Calculated properties

r2SCAN run on CoPdP6 in C2/m finished: crystallographic density Dx = 4.69 g cm⁻³, ΔE vs. competing phases = 72 meV per atom, cohesive energy = 4.01 eV atom⁻¹, DOS(EF) = 0.43 per eV per atom
r²SCAN+U+rVV10 run on MnI2 in Pna21 finished: crystallographic density Dx = 4.37 g cm⁻³; vs experiment: MnI2 (hexagonal, P-3m1): density = 5.04 g/cm³ (298 K)
r2SCAN run on RhMn3N antiperovskite finished: crystallographic density Dx = 7.73 g cm⁻³, cohesive energy = 4.50 eV atom⁻¹, DOS(EF) = 0.393 per eV per atom
PBE run on TiFe2Co in F-43m finished: crystallographic density Dx = 7.43 g cm⁻³, ΔE vs. competing phases = 15 meV per atom, cohesive energy = 5.27 eV atom⁻¹, DOS(EF) = 0.52 per eV per atom
r2SCAN run on Pd2MnSc in P4_2/mmc finished: crystallographic density Dx = 7.92 g cm⁻³, ΔE vs. competing phases = 34 meV per atom, cohesive energy = 4.56 eV atom⁻¹, DOS(EF) = 0.52 per eV per atom
r²SCAN+rVV10 run on SnReCl8 in Immm finished: crystallographic density Dx = 3.90 g cm⁻³, cohesive energy = 3.18 eV atom⁻¹
r2SCAN run on kesterite SnZnCu2S4 finished: crystallographic density Dx = 4.60 g cm⁻³, ΔE vs. competing phases = 2 meV per atom, cohesive energy = 3.62 eV atom⁻¹; vs experiment: density = 4.49 g/cm³ (tetragonal)
PBE run on MnF4 in I41md finished: crystallographic density Dx = 3.55 g cm⁻³, ΔE vs. competing phases = 8 meV per atom, cohesive energy = 3.96 eV atom⁻¹
r²SCAN+rVV10 run on Th2FeS5 in C2/c finished: crystallographic density Dx = 6.62 g cm⁻³, ΔE vs. competing phases = 10 meV per atom, cohesive energy = 6.00 eV atom⁻¹
r²SCAN+D4 run on Cl2O in I4_1/amd finished: crystallographic density Dx = 2.22 g cm⁻³
HSE06 run on Tb5O10Se2Cl3 in C2/m finished: crystallographic density Dx = 6.15 g cm⁻³, ΔE vs. competing phases = 7 meV per atom
PBE run on LuNiAl4 in Cmcm finished: crystallographic density Dx = 5.60 g cm⁻³, ΔE vs. competing phases = -1 meV per atom, cohesive energy = 4.29 eV atom⁻¹, DOS(EF) = 0.32 per eV per atom
r2SCAN run on CuMnP in P-62m finished: crystallographic density Dx = 6.12 g cm⁻³, DOS(EF) = 0.19 per eV per atom
r2SCAN run on CuLa in Pnma finished: crystallographic density Dx = 6.84 g cm⁻³, ΔE vs. competing phases = -18 meV per atom, cohesive energy = 4.08 eV atom⁻¹, DOS(EF) = 0.60 per eV per atom
r2SCAN run on Rh5LaSi3 in Cmcm finished: crystallographic density Dx = 8.32 g cm⁻³, cohesive energy = 5.90 eV atom⁻¹, DOS(EF) = 0.48 per eV per atom
PBE run on AlAsO3 in R-3 finished: crystallographic density Dx = 3.30 g cm⁻³, ΔE vs. competing phases = -3 meV per atom, cohesive energy = 5.25 eV atom⁻¹
r2SCAN run on CrRbI3 in Pnma finished: crystallographic density Dx = 4.65 g cm⁻³, ΔE vs. competing phases = 28 meV per atom, cohesive energy = 2.64 eV atom⁻¹, DOS(EF) = 0.21 per eV per atom
r²SCAN+U run on TiPt2O6 in P4_2/mnm, without spin polarization finished: crystallographic density Dx = 9.16 g cm⁻³
r²SCAN+rVV10 run on Bi2AuK5 in I4/mcm finished: crystallographic density Dx = 4.44 g cm⁻³, cohesive energy = 2.08 eV atom⁻¹
r2SCAN run on Pb5Pd6Li7 in P-62m finished: crystallographic density Dx = 8.76 g cm⁻³, cohesive energy = 3.16 eV atom⁻¹, DOS(EF) = 0.32 per eV per atom
r2SCAN run on K5BiO4 in Cm finished: crystallographic density Dx = 3.41 g cm⁻³, ΔE vs. competing phases = 68 meV per atom, cohesive energy = 3.14 eV atom⁻¹
PBE run on SnGa2Ni2 in P-3m1 finished: crystallographic density Dx = 7.86 g cm⁻³, ΔE vs. competing phases = 84 meV per atom, cohesive energy = 3.84 eV atom⁻¹, DOS(EF) = 0.27 per eV per atom
r2SCAN run on KScF4 in P2/c finished: crystallographic density Dx = 2.64 g cm⁻³, cohesive energy = 5.24 eV atom⁻¹
PBE run on MoO3H3 in P-1 finished: crystallographic density Dx = 4.16 g cm⁻³, cohesive energy = 4.37 eV atom⁻¹, DOS(EF) = 0.06 per eV per atom
r2SCAN run on Co3HfSi2 in P6/mmm finished: crystallographic density Dx = 9.18 g cm⁻³, ΔE vs. competing phases = 42 meV per atom, cohesive energy = 5.54 eV atom⁻¹, DOS(EF) = 0.42 per eV per atom
r2SCAN run on AlCs2F7 in P4/mmm finished: crystallographic density Dx = 4.18 g cm⁻³, ΔE vs. competing phases = 18 meV per atom, cohesive energy = 3.93 eV atom⁻¹
PBE run on Bi2Te3 in Fddd finished: crystallographic density Dx = 6.90 g cm⁻³, cohesive energy = 2.68 eV atom⁻¹; vs experiment: Bi2Te3 (R-3m): density = 7.73 g/cm³ (298 K), cohesive energy = 2.34 eV per atom (heats of formation)
r²SCAN+rVV10 run on RbTl2SbF6 in P1 finished: crystallographic density Dx = 6.11 g cm⁻³, cohesive energy = 3.75 eV atom⁻¹
r²SCAN+rVV10 run on TiSiAs in C2/m finished: crystallographic density Dx = 5.22 g cm⁻³, ΔE vs. competing phases = 205 meV per atom, cohesive energy = 4.78 eV atom⁻¹, DOS(EF) = 0.35 per eV per atom
r2SCAN run on Mn3Sb2As in P6_3/mmc finished: crystallographic density Dx = 6.60 g cm⁻³, ΔE vs. competing phases = 34 meV per atom, cohesive energy = 3.21 eV atom⁻¹, DOS(EF) = 0.44 per eV per atom
r2SCAN run on Y2FeN3 in Immm finished: crystallographic density Dx = 6.04 g cm⁻³, ΔE vs. competing phases = -34 meV per atom, cohesive energy = 5.94 eV atom⁻¹
r²SCAN+rVV10 run on Bi2CsBS5 in P2_1/m finished: crystallographic density Dx = 5.13 g cm⁻³, ΔE vs. competing phases = 74 meV per atom, cohesive energy = 3.70 eV atom⁻¹